Computed values

r2SCAN+rVV10 predicts that FeSb3O7 (P21) has a theoretical band gap Eg of 1.32 eV.
r2SCAN gives NdZnIn (P63/mmc) a bulk modulus B of 65 GPa.